Calculated properties

crystal, space group, case, theory, remark, result
adlayer of CH₃O on the Al-terminated (100) surface of RuAl, -, lateral cell area: 1.07 nm², rev-vdW-DF2, not checked against measurements; the surface itself rearranges, "mean formation energy per adsorbate (9.3 per nm², against CH4(g), H2O(g) and H2(g)) -0.14 eV"
D022 Pd₃Nb, I4/mmm, "monocrystalline with (100) top facet, current flow along [010], zero surface specularity", r²SCAN + a Boltzmann size-effect model, not checked against measurements; its bulk resistivity comes from a calculation that missed its lab check, square-wire resistivity at 295 K (5 nm wide) 29.8 μΩ cm; square-wire resistivity at 295 K (10 nm wide) 21.0 μΩ cm; square-wire resistivity at 295 K (20 nm wide) 16.2 μΩ cm